DFT results

Formula, Symmetry, Method, Remark, Net magnetic moment [μB per atom]
SrBeAsO₄F, Cc, r²SCAN+rVV10, -, 0.0
W₃Nb₅, Cmmm, r2SCAN, -, 0.0
SnCuMg, F-43m, r2SCAN, -, 0.0
Na2ThCl6, P42/mnm, HSE06, -, 0.0
V₂SiO₅, P-1, HSE06, the magnetic order is undecided, 0.0
Ti₃Y₄O₁₂, R-3, r2SCAN, -, 0.0
IrBa₂O₄, I4/mmm, r²SCAN+rVV10, the magnetic order is undecided, 0.0
SnIrSe, P21/c, optB86b-vdW, -, 0.0